Calculated properties

- Ag3 Al1 in R3, #146: r2SCAN nearest-neighbour Ag–Al distance 2.58 Å, smallest aluminum–aluminum separation d_min 2.70 Å
- Ba2 C2 F3 Gd1 O6 in Pbcn, #60: r2SCAN nearest-neighbour C–O distance 1.27 Å, nearest-neighbour Gd–F distance 2.32 Å, nearest-neighbour Ba–F distance 2.58 Å
- Ca2 Pt6 Si3 in P-62m, #189: r2SCAN nearest-neighbour Pt–Si distance 2.33 Å, nearest-neighbour Ca–Pt distance 2.96 Å
- B5 Y2 in C2/c, #15: r2SCAN smallest boron–boron separation d_min 1.64 Å, nearest-neighbour Y–B distance 2.59 Å
- P2 Sb1 Y3 in P-3m1, #164: r2SCAN nearest-neighbour Y–P distance 2.85 Å, nearest-neighbour Y–Sb distance 3.07 Å
- Hg1 Na2 Pb1 in Cmcm, #63: r2SCAN nearest-neighbour Hg–Pb distance 2.93 Å, nearest-neighbour Na–Pb distance 3.26 Å
- Co2Pd9Au in P4/mmm: r2SCAN nearest-neighbour Co–Pd distance 2.67 Å, smallest palladium–palladium separation d_min 2.71 Å, nearest-neighbour Pd–Au distance 2.74 Å
- H3 In1 O3 in R-3, #148: r2SCAN nearest-neighbour O–H distance 0.98 Å, nearest-neighbour In–O distance 2.16 Å
- Ce1 Pu3 Rb3 S8 in R-3m, #166: r²SCAN+rVV10 nearest-neighbour Pu–S distance 2.78 Å, nearest-neighbour Ce–S distance 2.79 Å, nearest-neighbour Rb–S distance 3.34 Å
- Cr4RuRh in F-43m: r2SCAN smallest chromium–chromium separation d_min 2.34 Å, nearest-neighbour Cr–Rh distance 2.75 Å, nearest-neighbour Cr–Ru distance 2.75 Å
- Co1 Sn1 Zn1 in Pnma, #62: r2SCAN nearest-neighbour Co–Zn distance 2.48 Å, nearest-neighbour Co–Sn distance 2.52 Å
- Cs2 K1 P1 in P63/mmc, #194: r²SCAN+rVV10 nearest-neighbour K–P distance 3.32 Å, smallest cesium–cesium separation d_min 3.74 Å
- Cs1 Mn1 Pa1 Se4 in P21/m, #11: r²SCAN+rVV10 nearest-neighbour Mn–Se distance 2.42 Å, nearest-neighbour Pa–Se distance 2.77 Å, nearest-neighbour Cs–Se distance 3.41 Å
- Cs3HgI3 in R-3: r²SCAN+rVV10 nearest-neighbour Cs–I distance 3.74 Å, nearest-neighbour Cs–Hg distance 4.19 Å
- ordered ZrBr1.5Cl0.5 in Pmn21, #31: r²SCAN+rVV10 nearest-neighbour Zr–Cl distance 2.67 Å, nearest-neighbour Zr–Br distance 2.74 Å
- alpha-CsSO2F in Pnma, #62: r2SCAN nearest-neighbour S–O distance 1.47 Å, nearest-neighbour S–F distance 1.76 Å, nearest-neighbour Cs–O distance 3.11 Å
- Co1 Ge1 Ni1 Ti1 in I-4m2, #119: r2SCAN nearest-neighbour Co–Ge distance 2.54 Å, nearest-neighbour Ti–Co distance 2.54 Å, nearest-neighbour Ti–Ni distance 2.54 Å
- ZrNb2Ge2 in P4/mbm: r2SCAN smallest germanium–germanium separation d_min 2.58 Å, nearest-neighbour Nb–Ge distance 2.68 Å, nearest-neighbour Zr–Ge distance 2.75 Å
- C11H9ClCuN9 in P21/m, #11: r²SCAN+rVV10 nearest-neighbour C–H distance 1.08 Å, nearest-neighbour C–N distance 1.32 Å, smallest nitrogen–nitrogen separation d_min 1.33 Å, nearest-neighbour Cu–N distance 1.97 Å, nearest-neighbour Cu–Cl distance 2.27 Å
- F6 Fr1 Nb1 in P42/mcm, #132: r2SCAN nearest-neighbour Nb–F distance 1.90 Å, nearest-neighbour Fr–F distance 3.03 Å
- Ba2 Ge1 In4 Zn3 in P-4m2, #115: r2SCAN nearest-neighbour Zn–In distance 2.71 Å, nearest-neighbour In–Ge distance 2.80 Å, nearest-neighbour Ba–In distance 3.59 Å
- Mo4 Ta2 V3 in C2/m, #12: r2SCAN nearest-neighbour V–Mo distance 2.60 Å, smallest molybdenum–molybdenum separation d_min 2.65 Å, nearest-neighbour Ta–Mo distance 2.68 Å
- Ca1 Fe1 La1 O6 Sn1 in Pc, #7: r²SCAN+U nearest-neighbour Fe–O distance 2.02 Å, nearest-neighbour Sn–O distance 2.06 Å, nearest-neighbour Ca–O distance 2.36 Å, nearest-neighbour La–O distance 2.39 Å
- Hf2 Mg1 Zr6 in P-6m2, #187: r2SCAN smallest zirconium–zirconium separation d_min 2.96 Å, nearest-neighbour Hf–Zr distance 3.08 Å, smallest magnesium–magnesium separation d_min 3.21 Å